| Crystal | Space group | System | Method | Remark | Result |
|---|---|---|---|---|---|
| ordered ZrSi0.75Ge0.25Te0.5Se0.5 | Fmm2 | - | DFT (r2SCAN) | - | maximum zone-centre phonon frequency ω_max of the modelled cell 333.6 1/cm; mixing energy relative to Zr2Si2TeSe and Zr2Ge2TeSe in the P4mm structure 2.601 meV/atom |
| LiO2Cl | C2/c | - | GAM | doubtful: it includes the strain energy of another functional's geometry | ΔH_f -0.55 eV/atom |
| ordered Ga0.75Al0.25Sb0.75As0.25 | Pm | - | rVV10 | doubtful: it includes the strain energy of another functional's geometry | ΔH_f -0.16 eV/atom |
| Ga2AlPO7 | Cm | - | hybrid DFT (HSE06) | doubtful: it includes the strain energy of another functional's geometry | mixing energy relative to Al3PO7 and Ga3PO7 in the R3m structure 2.300 meV/atom |
| CuRb2Sc3O6 | C2/m | - | DFT (r2SCAN) | doubtful: the cell and its end members may not have kept one structure | mixing energy relative to ScCuO2 and ScRbO2 in the R-3m structure 142.6 meV/atom |
| InLu3O4F4 | P1 | - | DFT-PBEsol | - | G_H 52.81 GPa; VRH-averaged elastic modulus E 140.0 GPa; maximum zone-centre phonon frequency ω_max of the modelled cell 616.5 1/cm; mixing energy relative to InOF and LuOF in the P21/c structure 13.98 meV/atom; isotropic Poisson ratio (VRH) 0.326; longitudinal acoustic velocity (polycrystalline average) 4.979 km/s |
| Cu2TiY | P4/mmm | - | DFT (r2SCAN) | - | volumetric mass density 6.338 g/cm^3; mean nearest-neighbour (NN) spacing 2.738 Å; cell parameter a 3.233 Å; lattice parameter c 6.615 Å; ⟨d_NN⟩ (Cu site, 13-fold coordination) 2.943 Å |
| HfCaNa2Te4 | P2/m | - | hybrid DFT (HSE06) | - | computed energy gap 0.90 eV |
| CoRh5 | P4/mmm | - | vdW-DF2 | - | net magnetic moment μ 0.00 μB per atom |
| ordered Mg0.2Cd0.4Zn0.4O | R3m | +2% (10-10) biaxial strain, out-of-plane dimension fixed | DFT (r2SCAN) | - | strain energy 9.313 meV/atom; ⟨σ_∥⟩ (tension positive) 5.328 GPa |
| AuPtY2 | P4/mmm | constrained to the Ca2PtAu lattice | SCAN | doubtful | electronic DOS in a window of about ±0.2 eV centered on the Fermi energy 0.619 states/eV per atom; Fermi-surface average of v_F 6.216 10⁵ m/s |
| AgRbO2 | Cmcm | - | r2SCAN+D4 | - | mean atomic volume 20.7 Å3/atom |